Simulation summary

When the initial uptake of MoO2Br2 with no inhibitor on adsorbate-free C54-TiSi2(001) with respect to amorphous SiO2 with 4.1 surface OH groups/nm² (gas-phase precursor at a pressure of 10 Pa) is calculated with transition-state theory on rev-vdW-DF2//r²SCAN+rVV10 (no better than guessing on published processes) (remark: this method missed its lab check on sticking probabilities; first steps on ideal surfaces, not a film's selectivity; one patch of a glass that a learned potential made; the limits are for a further step that takes 1 s or no time; the slab has a lower form; this approach missed its lab check on selectivity; uptake on TiSi2(001) may be too high), the log₁₀ of uptake rate on TiSi2(001) over SiO2 (lower limit, 250 °C) is 3.4, the log₁₀ of uptake rate on TiSi2(001) over SiO2 (lower limit, 400 °C) is 3.8, the log₁₀ of uptake rate on TiSi2(001) over SiO2 (lower limit, 550 °C) is 4.0, the upper limit of the base-10 logarithm of the uptake rate on TiSi2(001) relative to SiO2 at 250 °C is 6.5, the upper limit of the base-10 logarithm of the uptake rate on TiSi2(001) relative to SiO2 at 400 °C is 6.2 and the upper limit of the base-10 logarithm of the uptake rate on TiSi2(001) relative to SiO2 at 550 °C is 6.0.